Calculated properties

Ba4NiAsO8 in Cmmm by PBEsol+DMFT -> largest persistent d-electron local moment in the paramagnet 1.060 μ_B, largest instantaneous d-shell moment m_inst 1.394 μ_B
MnFe4Co2Pd in P4/mmm by PBEsol+DMFT -> largest persistent d-electron local moment in the paramagnet 3.187 μ_B, largest instantaneous d-shell moment m_inst 3.454 μ_B
Ba2LaO6Ru in R-3, #148, +3% uniaxial strain parallel to [0001] by PBEsol+DMFT -> largest persistent d-electron local moment in the paramagnet 2.394 μ_B, largest instantaneous d-shell moment m_inst 2.707 μ_B
Co2In3Y3 in P-62m, #189 by PBEsol+DMFT -> largest persistent d-electron local moment in the paramagnet 0.373 μ_B, largest instantaneous d-shell moment m_inst 1.474 μ_B, quasiparticle mass renormalization 1.365
Co3FeTi4 in P4/mmm, #123 by PBEsol+DMFT -> largest persistent d-electron local moment in the paramagnet 0.442 μ_B, largest instantaneous d-shell moment m_inst 1.677 μ_B, quasiparticle mass renormalization 1.544
Al2Co3Mn2Ni in P-4m2, #115 by PBEsol+DMFT -> largest persistent d-electron local moment in the paramagnet 3.288 μ_B, largest instantaneous d-shell moment m_inst 3.498 μ_B
Ru3Si in Fm-3m, #225 by PBEsol+DMFT -> largest persistent d-electron local moment in the paramagnet 0.668 μ_B, largest instantaneous d-shell moment m_inst 1.658 μ_B, quasiparticle mass renormalization 1.508
C4H14I2CoN2O6 in P21/c, #14 by PBEsol+DMFT -> largest persistent d-electron local moment in the paramagnet 2.862 μ_B, largest instantaneous d-shell moment m_inst 2.886 μ_B
CuFO2 in C2221, #20, -3% biaxial strain parallel to (001), zero out-of-plane strain by PBEsol+DMFT -> largest persistent d-electron local moment in the paramagnet 0.108 μ_B, largest instantaneous d-shell moment m_inst 0.920 μ_B, quasiparticle mass renormalization 1.450
CoGeMn2 in P4/mmm, #123 by PBEsol+DMFT -> largest persistent d-electron local moment in the paramagnet 2.377 μ_B, largest instantaneous d-shell moment m_inst 2.865 μ_B
CuFe2Ru9 in P4/mmm, #123, -1.5% (001) biaxial strain by PBEsol+DMFT -> largest persistent d-electron local moment in the paramagnet 0.510 μ_B, largest instantaneous d-shell moment m_inst 1.953 μ_B, quasiparticle mass renormalization 1.349
CrP2Se6 in R3, #146, +1.5% (0001) biaxial strain by PBEsol+DMFT -> largest persistent d-electron local moment in the paramagnet 2.877 μ_B, largest instantaneous d-shell moment m_inst 3.209 μ_B
FeSbTe in P21/c, +0.75% uniaxial strain along [100] by PBEsol+DMFT -> largest persistent d-electron local moment in the paramagnet 0.073 μ_B, largest instantaneous d-shell moment m_inst 1.653 μ_B
CuGe2MnSr in I-4m2, #119, [001] axis strained by +3%, remaining dimensions unchanged by PBEsol+DMFT -> largest persistent d-electron local moment in the paramagnet 3.190 μ_B, largest instantaneous d-shell moment m_inst 3.410 μ_B
Mo2V2C3 in R3m, at 12 GPa by PBEsol+DMFT -> largest persistent d-electron local moment in the paramagnet 0.183 μ_B, largest instantaneous d-shell moment m_inst 1.748 μ_B, quasiparticle mass renormalization 1.166
Co4Ga in I4/m, -3.6% biaxial strain in the (001) plane, other dimensions held by PBEsol+DMFT -> largest persistent d-electron local moment in the paramagnet 0.424 μ_B, largest instantaneous d-shell moment m_inst 1.480 μ_B, quasiparticle mass renormalization 1.741
Cs2F4Mn in I4/mmm, #139 by PBEsol+DMFT -> largest persistent d-electron local moment in the paramagnet 4.915 μ_B, largest instantaneous d-shell moment m_inst 4.923 μ_B
AlCoNi2 in P4/mmm, #123 by PBEsol+DMFT -> largest persistent d-electron local moment in the paramagnet 0.761 μ_B, largest instantaneous d-shell moment m_inst 1.523 μ_B, quasiparticle mass renormalization 1.988
Al3Co2Fe3 in R3m, #160, at p = 3 GPa by PBEsol+DMFT -> largest persistent d-electron local moment in the paramagnet 2.252 μ_B, largest instantaneous d-shell moment m_inst 2.563 μ_B
GeHfTi in P4/nmm, #129 by PBEsol+DMFT -> largest persistent d-electron local moment in the paramagnet 0.295 μ_B, largest instantaneous d-shell moment m_inst 1.657 μ_B, quasiparticle mass renormalization 1.233
Ge2MoZr2 in P4/mbm, #127 by PBEsol+DMFT -> largest persistent d-electron local moment in the paramagnet 0.107 μ_B, largest instantaneous d-shell moment m_inst 1.744 μ_B, quasiparticle mass renormalization 1.068
CoPd5 in C2/m, #12 by PBEsol+DMFT -> largest persistent d-electron local moment in the paramagnet 1.924 μ_B, largest instantaneous d-shell moment m_inst 2.022 μ_B
CrMo2N4Ru in P3m1, #156 by PBEsol+DMFT -> largest persistent d-electron local moment in the paramagnet 0.338 μ_B, largest instantaneous d-shell moment m_inst 1.941 μ_B, quasiparticle mass renormalization 1.281
Sc5PdGe4 in P4/mmm by PBEsol+DMFT -> largest persistent d-electron local moment in the paramagnet 0.000 μ_B, largest instantaneous d-shell moment m_inst 0.742 μ_B, quasiparticle mass renormalization 1.001